Computed values

Nb3WTe7Se (R3m) by r2SCAN+rVV10 => EFG V_zz (W) -21.0 ×10²¹ V/m², asymmetry parameter η of the W EFG tensor 0.00, EFG V_zz (Se) -8.55 ×10²¹ V/m², asymmetry parameter η of the Se EFG tensor 0.00
Ba2SiSe4 (P2_1/m) by r2SCAN+rVV10 shifted to the HSE06 gap => refractive index at 589 nm for light polarized almost perpendicular to the bc plane 2.41, index of refraction along b at a wavelength of 589 nm 2.42, refractive index at 8° from [001] at a wavelength of 589 nm 2.47